compound, symmetry, functional, bandwidth of hyperbolic dispersion [eV], interband ε2 averaged over 800–2500 nm
Y2NiZn, Amm2, DFT-r2SCAN, 0.00, 44
NiW4Zr9, "P63/mmc, No. 194", DFT-r2SCAN, 0.00, 55